| Compound | Space group | Functional | Result |
|---|---|---|---|
| rhombohedral Ca3CdLa3Pb | No. 166 | r²SCAN | single-crystal elastic constant C33 61.76 GPa; single-crystal elastic constant C44 19.37 GPa; ν_VRH 0.246; polycrystalline longitudinal elastic wave velocity vl 3.226 km s⁻¹; aggregate shear-wave velocity VS 1.873 km s⁻¹; θD from elastic constants 192.9 K |
| tetragonal AgAl2NiRu | No. 107 | PBEsol | single-crystal elastic constant C33 218.4 GPa; single-crystal elastic constant C44 97.11 GPa; ν_VRH 0.286; polycrystalline longitudinal elastic wave velocity vl 5.891 km s⁻¹; aggregate shear-wave velocity VS 3.227 km s⁻¹; θD from elastic constants 450.7 K |
| HfZr2TiN4 | P4/mmm | PBE | single-crystal elastic constant C33 562.1 GPa; single-crystal elastic constant C44 124.8 GPa; ν_VRH 0.244 |
| rhombohedral tetratantalum hafnium pentacarbide | No. 166 | PBEsol | single-crystal elastic constant C33 567.0 GPa; single-crystal elastic constant C44 264.9 GPa; ν_VRH 0.220 |
| tetragonal Ba2O6RuTi | No. 123 | r²SCAN | single-crystal elastic constant C33 333.0 GPa; single-crystal elastic constant C44 115.7 GPa |
| tetragonal barium iron tantalate | No. 123 | PBE | single-crystal elastic constant C33 162.3 GPa; single-crystal elastic constant C44 87.86 GPa; ν_VRH 0.242 |
| Sn2GeSeTe2 | P3m1 | PBEsol | single-crystal elastic constant C33 53.68 GPa; single-crystal elastic constant C44 38.32 GPa; ν_VRH 0.233; polycrystalline longitudinal elastic wave velocity vl 3.544 km s⁻¹; aggregate shear-wave velocity VS 2.091 km s⁻¹; θD from elastic constants 227.4 K |
| NaLiTaNbO6 | R3 | PBE | single-crystal elastic constant C33 207.7 GPa; single-crystal elastic constant C44 46.36 GPa; maximum phonon frequency at Γ (simulation cell) 886.9 cm⁻¹; excess enthalpy over a mechanical mixture of R3 Li2TaNbO6 and R3 Na2TaNbO6 16.59 meV per atom; ν_VRH 0.266; polycrystalline longitudinal elastic wave velocity vl 5.615 km s⁻¹ |
| Mo3CP2 | R32 | PBEsol | single-crystal elastic constant C33 523.3 GPa; single-crystal elastic constant C44 185.4 GPa |
| tetragonal K5P3Sr2 | No. 139 | PBE | single-crystal elastic constant C33 32.87 GPa; single-crystal elastic constant C44 10.48 GPa; maximum phonon frequency at Γ (simulation cell) 204.4 cm⁻¹; ν_VRH 0.254; polycrystalline longitudinal elastic wave velocity vl 3.974 km s⁻¹; aggregate shear-wave velocity VS 2.282 km s⁻¹ |
| rhombohedral NaSbSeTe | No. 160 | PBEsol | single-crystal elastic constant C33 46.09 GPa; single-crystal elastic constant C44 19.40 GPa; ν_VRH 0.264; polycrystalline longitudinal elastic wave velocity vl 3.419 km s⁻¹; aggregate shear-wave velocity VS 1.936 km s⁻¹; θD from elastic constants 211.1 K |
| rhombohedral ordered In0.2Ga0.4Al0.4As | No. 160 | PBEsol | single-crystal elastic constant C33 134.2 GPa; single-crystal elastic constant C44 32.71 GPa |
| rhombohedral ordered GeSe0.75S0.25 | No. 160 | rev-vdW-DF2 | single-crystal elastic constant C33 41.13 GPa; single-crystal elastic constant C44 33.84 GPa; maximum phonon frequency at Γ (simulation cell) 205.4 cm⁻¹; excess enthalpy over a mechanical mixture of R3m GeS and R3m GeSe 5.230 meV per atom; ν_VRH 0.239 |
| tetragonal Ba2HfO6Ta | No. 123 | PBE | single-crystal elastic constant C33 319.6 GPa; single-crystal elastic constant C44 76.99 GPa; ν_VRH 0.270 |
| rhombohedral BS3Sc | No. 167 | PBE | single-crystal elastic constant C33 81.63 GPa; single-crystal elastic constant C44 32.70 GPa; maximum phonon frequency at Γ (simulation cell) 809.4 cm⁻¹; ν_VRH 0.301; polycrystalline longitudinal elastic wave velocity vl 6.664 km s⁻¹; aggregate shear-wave velocity VS 3.554 km s⁻¹ |
| rhombohedral Cr7W6 | No. 166 | PBE | single-crystal elastic constant C33 467.2 GPa; single-crystal elastic constant C44 98.19 GPa; ν_VRH 0.339; polycrystalline longitudinal elastic wave velocity vl 5.540 km s⁻¹; aggregate shear-wave velocity VS 2.732 km s⁻¹; θD from elastic constants 381.3 K |
| tetragonal Al3FeNi3Zn | No. 99 | PBE | single-crystal elastic constant C33 215.0 GPa; single-crystal elastic constant C44 114.8 GPa; ν_VRH 0.295; polycrystalline longitudinal elastic wave velocity vl 6.350 km s⁻¹; aggregate shear-wave velocity VS 3.426 km s⁻¹; θD from elastic constants 497.2 K |
| tetragonal AsTeTh | No. 129 | r²SCAN | single-crystal elastic constant C33 117.5 GPa; single-crystal elastic constant C44 43.88 GPa; ν_VRH 0.286; polycrystalline longitudinal elastic wave velocity vl 3.875 km s⁻¹; aggregate shear-wave velocity VS 2.121 km s⁻¹; θD from elastic constants 232.8 K |
| hexagonal TaTe4W | No. 187 | rev-vdW-DF2 | single-crystal elastic constant C33 44.96 GPa; single-crystal elastic constant C44 18.26 GPa; ν_VRH 0.213 |
| trigonal AlAs2In2Sb | No. 156 | LDA | single-crystal elastic constant C33 110.0 GPa; single-crystal elastic constant C44 24.22 GPa; ν_VRH 0.296; empirically estimated Vickers hardness 4.070 GPa |
| rhombohedral Bi2SSeTe | No. 160 | LDA | single-crystal elastic constant C33 51.00 GPa; single-crystal elastic constant C44 30.09 GPa |
| tetragonal CCr2NNb2 | No. 99 | PBEsol | single-crystal elastic constant C33 535.4 GPa; single-crystal elastic constant C44 127.1 GPa; ν_VRH 0.257; polycrystalline longitudinal elastic wave velocity vl 8.201 km s⁻¹; aggregate shear-wave velocity VS 4.691 km s⁻¹; θD from elastic constants 695.9 K |
| tetragonal ordered Al0.2In0.4Ga0.4P | No. 119 | PBE | single-crystal elastic constant C33 108.6 GPa; single-crystal elastic constant C44 51.14 GPa; maximum phonon frequency at Γ (simulation cell) 422.2 cm⁻¹; excess enthalpy over a mechanical mixture of I-4m2 In3Ga2P5 and I-4m2 Al3Ga2P5 7.739 meV per atom |
| tetragonal B2C2Lu | No. 127 | PBEsol | single-crystal elastic constant C33 245.6 GPa; single-crystal elastic constant C44 88.29 GPa; ν_VRH 0.225; polycrystalline longitudinal elastic wave velocity vl 6.908 km s⁻¹; aggregate shear-wave velocity VS 4.116 km s⁻¹; θD from elastic constants 641.1 K |
| GeSb2Se2Te2 | R3m | rev-vdW-DF2 | single-crystal elastic constant C33 49.10 GPa; single-crystal elastic constant C44 31.26 GPa; ν_VRH 0.243 |
| trigonal ordered W0.5Mo0.5Al5 | No. 149 | PBE | single-crystal elastic constant C33 278.1 GPa; single-crystal elastic constant C44 104.8 GPa; ν_VRH 0.187 |
| trigonal Cu2Ru4Ta3Ti3 | No. 164 | PBE | single-crystal elastic constant C33 324.8 GPa; single-crystal elastic constant C44 55.97 GPa; ν_VRH 0.354; polycrystalline longitudinal elastic wave velocity vl 5.184 km s⁻¹; aggregate shear-wave velocity VS 2.464 km s⁻¹; θD from elastic constants 333.2 K |
| tetragonal O4RuTi | No. 109 | PBEsol | single-crystal elastic constant C33 326.0 GPa; single-crystal elastic constant C44 114.4 GPa; ν_VRH 0.330; polycrystalline longitudinal elastic wave velocity vl 8.221 km s⁻¹; aggregate shear-wave velocity VS 4.143 km s⁻¹; θD from elastic constants 634.8 K |
| rhombohedral Al2NP | No. 160 | PBE+D3(BJ) | single-crystal elastic constant C33 284.5 GPa; single-crystal elastic constant C44 51.47 GPa; ν_VRH 0.311; empirically estimated Vickers hardness 7.582 GPa |
| hexagonal Al6NiRu | No. 187 | LDA | single-crystal elastic constant C33 297.6 GPa; single-crystal elastic constant C44 54.76 GPa; ν_VRH 0.355; polycrystalline longitudinal elastic wave velocity vl 6.568 km s⁻¹; aggregate shear-wave velocity VS 3.113 km s⁻¹; θD from elastic constants 428.6 K |
| Li2HgI4 | P-42m | PBE+D3(BJ) | single-crystal elastic constant C33 21.07 GPa; single-crystal elastic constant C44 9.44 GPa; maximum phonon frequency at Γ (simulation cell) 328.7 cm⁻¹; ν_VRH 0.336; polycrystalline longitudinal elastic wave velocity vl 2.209 km s⁻¹; aggregate shear-wave velocity VS 1.098 km s⁻¹ |
| tetragonal As2Li2Mg3Se | No. 123 | PBEsol | single-crystal elastic constant C33 100.5 GPa; single-crystal elastic constant C44 23.86 GPa |